formula & space group & system & method & remark & result \\
\hline
PdW$_{2}$Ta(111) surface & P4$_{2}$/mmc, #131 & - & r2SCAN & - & γ$_{surf}$ 2.71 J/m^2 \\
BaGd7Sc8HO15 & Cm & - & HSE06 & - & theoretical band gap 0.77 eV \\
Sn$_{5}$Ga$_{3}$Co$_{8}$Ta$_{8}$Li$_{3}$(10-17) surface & R3m, #160 & spin-restricted & r2SCAN & may be polar & γ$_{surf}$ 2.32 J/m^2 \\
AlCoCaSrO$_{5}$ & P2$_{1}$2$_{1}$2$_{1}$, #19 & - & r2SCAN & - & volumetric mass density 4.34 g/cc; cohesive energy E$_{c}$ 5.63 eV/atom \\
AlCs$_{3}$P$_{2}$ & C2/m, #12 & - & r2SCAN+rVV10 & - & magnetic moment 0.00 μB/atom \\
RbAsSeS$_{5}$ & Pmn2$_{1}$, #31 & - & r2SCAN+rVV10 & - & average volume per atom 28.3 Å^3/atom \\
AuNi$_{3}$La$_{4}$ & Pmm2, #25 & - & r2SCAN & - & theoretical band gap 0.00 eV \\
CrAgCs$_{2}$Te$_{4}$(001) surface & Fddd, #70 & - & r2SCAN+rVV10 & - & γ$_{surf}$ 0.17 J/m^2 \\